the Au₂RhBa₅(100) surface [Pbam] (slab thickness = 9.0 Å) was studied in DFT-PBEsol, where its specific surface energy equals 0.3 J/m².

Within PET-OMat-S (machine-learned potential), neutral V(Sr) in Al₉Y₂Sr [R3̄m] (vs. pure elements, 48 atoms/cell) is found to have a defect formation energy of 1.9 eV.

Within DFT (LDA), the Ca₈Sr₄Ba(100) surface [C2/m] (slab thickness = 18.9 Å) is found to have a workfunction of 1.4 eV.

Within DFT-HSE06, neutral Cᵢ in AlPt₉Ta₂ [P4/mmm] (vs. pure elements, 24 atoms/cell) (remark: doubtful: it includes the strain energy of another functional's geometry) is found to have a defect formation energy of 2.5 eV.

Cd₅S₃Se₂ [C2] was studied in RS-DDH, where its calculated largest gap near EF equals 1.956 eV and its calculated electronic gap between occupied and empty levels equals 1.956 eV.

Fe(Pt) in PtRhSi [F4̄3m] (1-in-8 replacement) was studied in DFT (LDA), where its N(E) within ~0.4 eV of EF equals 0.467 states/eV per atom, its electron spin polarization in an energy window around EF equals -28.02 %, its total spin moment per cell equals 1.528 μ_B and its maximum local spin moment equals 1.643 μ_B.

Neutral Siᵢ in Ge₄SiC [I4̄m2] (vs. pure elements, 30 atoms/cell) was studied in DFT-PBEsol, where its defect formation energy equals -0.3 eV.

Within DFT-r2SCAN, La2Rh3Zn [R-3m] is found to have a N(E) within ~0.4 eV of EF of 0.441 states/eV per atom.

Si substituting for Al (next to 3 As and 1 P) in In3Al3PAs5 [Pm] (1 in 6) was studied in DD-PBE0 (remark: doubtful), where its total spin moment per cell equals 0.250 μ_B and its maximum local spin moment equals 0.037 μ_B.

Within DFT (LDA), the RhScLaSi₂(100) surface [I4̄m2] (slab thickness = 4.2 Å) is found to have a calculated energy band gap of 0.0 eV.

Within DFT (LDA), Cu₄Ni₃Hf₂ [C2/m] is found to have a N(E) within ~0.4 eV of EF of 0.532 states/eV per atom.

Neutral Alᵢ in Al₅Ru [I4/mcm] (Ru-rich limit, 24-atom supercell) was studied in vdW-DF3-opt1 (remark: doubtful: it includes the strain energy of another functional's geometry), where its defect formation energy equals 1.5 eV.

Within N12, Cu₂SrSiS₄ [I4̄2m] is found to have a direction-averaged hole mass mh (harmonic mean) of 0.793 mₑ.

the MnLiF₄(010) surface [P2₁/c] (slab thickness = 4.6 Å) was studied in DFT-HSE06, where its electron affinity χ equals 4.5 eV.

The (100) surface of RbK2OsO4 [I-4m2] (6.3 Å film) was studied in DFT-PBEsol, where its specific surface energy equals 0.4 J/m².

Zn₂AuTa [Cmmm] was studied in DFT-r2SCAN, where its θD^el equals 265.7 K.

ReMoS₂Te₂ [Imm2] was studied in LAK, where its N(E) within ~0.4 eV of EF equals 0.397 states/eV per atom.

Within r²SCAN+rVV10, the elpasolite FeNaCs₂Cl₆(110) surface (slab thickness = 7.3 Å) (remark: doubtful: it includes the strain energy of another functional's geometry) is found to have a specific surface energy of 0.3 J/m².

Neutral I(Mo) in Mo₃Se₃I [R3̄] (28-atom simulation cell) was studied in DFT-r2SCAN, where its average outward breathing displacement of the defect's nearest neighbours equals 0.232 angstrom and its max. displacement of host atoms equals 0.881 angstrom.

A 2D slab of SnPS₃ [R3̄] (1 monolayer) was studied in DFT (LDA), where its direction-averaged hole mass mh (harmonic mean) equals 8.692 mₑ.

The (010) surface of BeZnS2 [Pmn21] (14.5 Å film) was studied in DFT (LDA), where its electron affinity χ equals 3.4 eV.

Within DFT-PBEsol, Sn₄Pt₃ [C2/m] is found to have a calculated energy band gap of 0.0 eV.

Within DFT-r2SCAN, neutral V(Sc) (site 1 of 3) in Sc₄TeSe₃ [Pmmm] (32-atom simulation cell) is found to have an average outward breathing displacement of the defect's nearest neighbours of -0.016 angstrom and a max. displacement of host atoms of 0.127 angstrom.

the CrKSeTe(112̄0) surface [R3m] (slab thickness = 7.9 Å) was studied in r²SCAN+rVV10, where its magnetization M equals 0.8 μB/atom.